formula; system; method; remark; result
clean TiN (100) facet; "reaction Mo(CO)6 → Mo(CO)5* + CO* at a full inhibitor layer of butanoic acid (bound by nPrCOOH → C4H7O2* + ½ H2; 5.6 per nm²), supercell area of 1.78 nm²"; rev-vdW-DF2//r2SCAN+rVV10; "not checked against measurements; from a constrained structure, not a true saddle; its electronic state is in doubt"; "transition-state energy (relative to the separated reactants) 4.82 eV; activation barrier (from the adsorbed state) 5.19 eV; shift of the transition-state energy by the inhibitor (inhibited less uninhibited surface, each at its best site) 5.39 eV"
W(110) (clean surface); "reaction C5H7N2* + H2O → IMe + OH* at a full inhibitor layer of 1,3-dimethylimidazol-2-ylidene (bound by IMe → C5H7N2* + ½ H2; 3.4 per nm²), in-plane cell area 1.48 nm², pressure of the gas 10 Pa"; transition-state theory on r2SCAN+rVV10; "this method missed its lab check on layers' densities and losses; other bonds change too; the loss may only thin the layer"; "log10 of the net rate per site in s⁻¹, ignoring competing reactions (150 °C) -5.4; log10 of the net rate per site in s⁻¹, ignoring competing reactions (250 °C) -2.9; log10 of the net rate per site in s⁻¹, ignoring competing reactions (350 °C) -1.2; log10 of the net rate per site in s⁻¹, ignoring competing reactions (450 °C) -0.5"
amorphous HfO2 with 6.7 OH per nm²; "reaction Hf(NMe2)4 → HfC8H24N4(H)* (in which the surface's O-H bond parts, with what it took from the surface in brackets; Hf(NMe2)4 = tetrakis(dimethylamido)hafnium) at a full inhibitor layer of imidazole (bound by imidazole + OH* → C3H3N2* + H2O; 3.3 per nm²), 1.19 nm² cell"; ωB97M-V//r2SCAN+rVV10; "not checked against measurements; one patch of a glass that a learned potential made"; reaction energy (from the separated reactants to the adsorbed products) -2.06 eV
amorphous SiO₂ surface bearing 4.1 OH groups per nm²; "reaction O-H* + Mn(iPr-amd)2 → O-Mn(iPr-amd)* + HiPr-amd (Mn(iPr-amd)2 = bis(N,N'-diisopropylacetamidinato)manganese) at a full inhibitor layer of (dimethylamino)trimethylsilane (bound by SiMe3(NMe2) + H* → SiC3H9* + C2H7N; 2.8 per nm²), less one molecule per cell,, supercell area of 1.45 nm²"; optB88-vdW//r2SCAN+rVV10; "not checked against measurements; crowded by its periodic images; one patch of a glass that a learned potential made; the slab has a lower form"; activation barrier (from the adsorbed state) 0.65 eV